Computed values

Q: What does r2SCAN give for GaNO2Zn2 [Cmc21]?
A: The nearest-neighbour bond length d(Ga–N) is 1.89 Å, the nearest-neighbour bond length d(Ga–O) is 1.91 Å and the nearest-neighbour bond length d(Zn–N) is 1.95 Å.

Task: estimate the r2SCAN result for AuNb5Rh4 [P4/mmm].
Answer: nearest-neighbour bond length d(Nb–Rh) 2.77 Å and dNN(Au–Au) 2.84 Å

Q: What does r2SCAN+rVV10 give for CdF8Hg2 [P-1]?
A: The nearest-neighbour bond length d(Hg–F) is 2.04 Å and the nearest-neighbour bond length d(Cd–F) is 2.16 Å.

Q: What does r2SCAN give for Hf5Mn4Cu [P4/mmm]?
A: The nearest-neighbour bond length d(Hf–Mn) is 2.69 Å and the nearest-neighbour bond length d(Hf–Cu) is 2.81 Å.

Q: What does r2SCAN give for BaO5PdTb2 [P4/mbm]?
A: The nearest-neighbour bond length d(Pd–O) is 2.00 Å, the nearest-neighbour bond length d(Tb–O) is 2.23 Å and the nearest-neighbour bond length d(Ba–O) is 2.93 Å.

Q: What does r2SCAN+rVV10 give for Ag2BiCl6K [R3]?
A: The nearest-neighbour bond length d(Ag–Cl) is 2.65 Å, the nearest-neighbour bond length d(Bi–Cl) is 2.69 Å and the nearest-neighbour bond length d(K–Cl) is 3.04 Å.

Task: estimate the r2SCAN+rVV10 result for AgCaCl5Rb2 [Cmc21].
Answer: nearest-neighbour bond length d(Ag–Cl) 2.48 Å, nearest-neighbour bond length d(Ca–Cl) 2.73 Å and nearest-neighbour bond length d(Rb–Cl) 3.15 Å

Task: estimate the r2SCAN result for Co6Y12Zn [Im-3].
Answer: dNN(Co–Co) 2.17 Å, nearest-neighbour bond length d(Y–Co) 2.72 Å and nearest-neighbour bond length d(Y–Zn) 3.45 Å

Task: estimate the r2SCAN+rVV10 result for CaMgRb2Sb2 [P-4m2].
Answer: nearest-neighbour bond length d(Ca–Sb) 3.05 Å, nearest-neighbour bond length d(Mg–Sb) 3.05 Å and nearest-neighbour bond length d(Rb–Sb) 3.77 Å

Q: What does r2SCAN+rVV10 give for C17H8AgF3N2O3S [P-1]?
A: The nearest-neighbour bond length d(C–H) is 1.08 Å, the nearest-neighbour bond length d(C–N) is 1.15 Å, the dNN(C–C) is 1.21 Å, the nearest-neighbour bond length d(C–F) is 1.33 Å, the nearest-neighbour bond length d(O–S) is 1.45 Å and the nearest-neighbour bond length d(Ag–N) is 2.11 Å.

Task: estimate the r2SCAN result for SiZn23Zr6 [Fm-3m].
Answer: dNN(Zn–Zn) 2.50 Å and nearest-neighbour bond length d(Zr–Si) 2.60 Å

Task: estimate the r2SCAN+rVV10 result for C10H6O4 [Fdd2].
Answer: nearest-neighbour bond length d(C–H) 1.08 Å and nearest-neighbour bond length d(C–O) 1.23 Å

Q: What does r2SCAN give for LaY2Al [Immm]?
A: The nearest-neighbour bond length d(Y–Al) is 3.09 Å and the nearest-neighbour bond length d(La–Al) is 3.37 Å.

Q: What does r2SCAN+rVV10 give for C10H6BrN3S [P-1]?
A: The nearest-neighbour bond length d(C–H) is 1.08 Å, the dNN(N–N) is 1.29 Å, the dNN(C–C) is 1.36 Å, the nearest-neighbour bond length d(C–N) is 1.37 Å, the nearest-neighbour bond length d(C–S) is 1.72 Å and the nearest-neighbour bond length d(C–Br) is 1.87 Å.

Q: What does r2SCAN give for As2Au2BaCa [P-3m1]?
A: The nearest-neighbour bond length d(Au–As) is 2.60 Å, the nearest-neighbour bond length d(Ca–Au) is 3.18 Å and the nearest-neighbour bond length d(Ba–As) is 3.44 Å.

Q: What does r2SCAN give for BaAg2Au2 [I4/mmm]?
A: The dNN(Au–Au) is 2.73 Å, the nearest-neighbour bond length d(Ag–Au) is 2.81 Å and the nearest-neighbour bond length d(Ba–Au) is 3.41 Å.

Q: What does r2SCAN give for AlAu6Mg8 [R-3]?
A: The nearest-neighbour bond length d(Au–Al) is 2.67 Å and the nearest-neighbour bond length d(Mg–Au) is 2.76 Å.

Q: What does r2SCAN give for GaMn2N [C2/m]?
A: The nearest-neighbour bond length d(Mn–N) is 2.00 Å and the nearest-neighbour bond length d(Mn–Ga) is 2.70 Å.

Task: estimate the r2SCAN+rVV10 result for KCdPu2Br8 [P2/m].
Answer: nearest-neighbour bond length d(Cd–Br) 2.74 Å, nearest-neighbour bond length d(Pu–Br) 2.92 Å and nearest-neighbour bond length d(K–Br) 3.15 Å

Q: What does r2SCAN+rVV10 give for CeCl8Cu2Pb [P-1]?
A: The nearest-neighbour bond length d(Cu–Cl) is 2.22 Å, the nearest-neighbour bond length d(Ce–Cl) is 2.69 Å and the nearest-neighbour bond length d(Pb–Cl) is 2.85 Å.

Task: estimate the r2SCAN result for IrRu3V [P21/m].
Answer: nearest-neighbour bond length d(V–Ru) 2.61 Å, dNN(Ru–Ru) 2.63 Å and nearest-neighbour bond length d(Ru–Ir) 2.65 Å

Q: What does r2SCAN give for Ba3FO2 [Immm]?
A: The nearest-neighbour bond length d(Ba–O) is 2.67 Å and the nearest-neighbour bond length d(Ba–F) is 2.77 Å.

Task: estimate the r2SCAN+rVV10 result for B2 SbY.
Answer: nearest-neighbour bond length d(Y–Sb) 3.28 Å

Task: estimate the r2SCAN result for CHf4NSn2 [P-3m1].
Answer: nearest-neighbour bond length d(Hf–C) 2.27 Å, nearest-neighbour bond length d(Hf–N) 2.27 Å and nearest-neighbour bond length d(Hf–Sn) 3.03 Å

Q: What does r2SCAN+rVV10 give for AcS6Tb3 [P21/m]?
A: The nearest-neighbour bond length d(Tb–S) is 2.66 Å and the nearest-neighbour bond length d(Ac–S) is 3.03 Å.

Task: estimate the r2SCAN+rVV10 result for CaB2N2H10 [C2].
Answer: nearest-neighbour bond length d(N–H) 1.02 Å, nearest-neighbour bond length d(B–H) 1.22 Å and nearest-neighbour bond length d(Ca–H) 2.28 Å

Task: estimate the r2SCAN result for I6O18Rb3Y [P-1].
Answer: nearest-neighbour bond length d(I–O) 1.80 Å, nearest-neighbour bond length d(Y–O) 2.20 Å and nearest-neighbour bond length d(Rb–O) 2.81 Å

Task: estimate the r2SCAN result for BaAg2SnS4 [I222].
Answer: nearest-neighbour bond length d(Sn–S) 2.41 Å, nearest-neighbour bond length d(Ag–S) 2.47 Å and nearest-neighbour bond length d(Ba–S) 3.33 Å

Q: What does r2SCAN+rVV10 give for At3BrCd2 [Pmm2]?
A: The nearest-neighbour bond length d(Cd–Br) is 2.65 Å and the nearest-neighbour bond length d(Cd–At) is 2.87 Å.

Q: What does r2SCAN+rVV10 give for PaPb2S6Sc [R3]?
A: The nearest-neighbour bond length d(Sc–S) is 2.55 Å, the nearest-neighbour bond length d(Pa–S) is 2.62 Å and the nearest-neighbour bond length d(Pb–S) is 2.96 Å.

Task: estimate the r2SCAN result for BaCaGa2Pd2 [P-3m1].
Answer: nearest-neighbour bond length d(Pd–Ga) 2.57 Å, nearest-neighbour bond length d(Ca–Pd) 3.09 Å and nearest-neighbour bond length d(Ba–Ga) 3.54 Å

Task: estimate the r2SCAN result for CdPd2Sm2 [P4/mbm].
Answer: dNN(Pd–Pd) 2.79 Å, nearest-neighbour bond length d(Sm–Pd) 2.89 Å and nearest-neighbour bond length d(Pd–Cd) 3.04 Å